Al(CH3CH(CH2)CH3)Cl* decomposition to AlCl* and CH3CH(CH2)CH3* on the Al termination of Ni2Al3(10-11) by optB88-vdW//rev-vdW-DF2 (remark: the same calculation in rev-vdW-DF2 missed its lab check; the barrier may be too low, as DFT didn't follow the whole path) -> activation energy from the adsorbed reactant 0.45 eV
reaction HF* → F* + H* on Ru/Si-terminated CsCl-type RuSi(110) precovered with 10.3 F per nm², 0.97 nm² surface supercell by RPBE//rev-vdW-DF2 (remark: the surface itself rearranges; the layer rearranges into a lower form than its reference; the layer has a lower arrangement that the search missed; the barrier may be too high, as the path starts above the reactants' lowest state; counts from the reactant's rearranged layer; the top may be too high, as its layer is in a higher form than the reactant's; the search may have missed a lower arrangement of the layer; may include a further rebuilding of the surface; the layer is metastable; a lower path, on which other bonds change too, may exist) -> activation energy from the adsorbed reactant 1.93 eV
the reaction Ir(CH2CHCH2)(CO)3* → Ir(CH2CCH2)(CO)3* + H* on Ir(211) precovered with 7.7 CO per nm², 1.82 nm² cell by rev-vdW-DF2 (remark: this method missed its lab check on clean surfaces' barriers; an adsorbed state may be short-lived; it may split as it lands) -> activation energy from the adsorbed reactant 0.07 eV
the reaction Ru(acac)3* → Ru(acac)2* + acac* on Ru(10-15) precovered with 8.9 H per nm², 1.69 nm² cell, acac: acetylacetonate by optB88-vdW//rev-vdW-DF2 (remark: the same calculation in rev-vdW-DF2 missed its lab check on clean surfaces' barriers) -> activation energy from the adsorbed reactant 0.32 eV, transition-state energy relative to the gas-phase reactant -3.17 eV, ΔETS relative to the clean surface (gas-phase reference for both) 1.71 eV
the reaction CH2OH* → CH2* + OH* on Al/Cu-terminated η2-CuAl(001) (axes b < c < a) by RPBE//rev-vdW-DF2 -> activation energy from the adsorbed reactant 0.65 eV
the reaction SiI2CH3* → SiICH3* + I* on Mo/Si-terminated tetragonal MoSi2(110) by RPBE//rev-vdW-DF2 (remark: further bonds break past the saddle) -> activation energy from the adsorbed reactant 0.12 eV
the reaction Al(N(CH3)2)3* → Al(N(CH3)2)2* + N(CH3)2* on Al-terminated RuAl(100) precovered with 11.2 F per nm², 1.61 nm² cell by optB88-vdW//rev-vdW-DF2 (remark: the same calculation in rev-vdW-DF2 missed its lab check on clean surfaces' barriers; the layer rearranges into a higher form than its reference, and a lower one may exist; the barrier may be too high, as the path starts above the reactants' lowest state; the search may have missed a lower arrangement of the layer) -> activation energy from the adsorbed reactant 1.24 eV
surface reaction (CH3)2NNH2* → N(CH3)2* + NH2* on Rh(111) precovered with 1.9 (Cp)/nm², 1.57 nm² surface supercell by rev-vdW-DF2 (remark: this method missed its lab check on clean surfaces' barriers) -> activation energy from the adsorbed reactant 0.30 eV